First-principles data

Compound, Symmetry, Case, Method, "Refractive index at 1550 nm, if that lies below the direct gap with spin-orbit coupling", "Birefringence at 1550 nm, if that lies below the direct gap with spin-orbit coupling"
TlBi3O4I2, Amm2, "gap: HSE06, wavelength: 1550, thickness: 500", "PBE with spin-orbit coupling, by independent particles and with the shift to HSE06's gap, at 1550 nm", 2.70, 0.243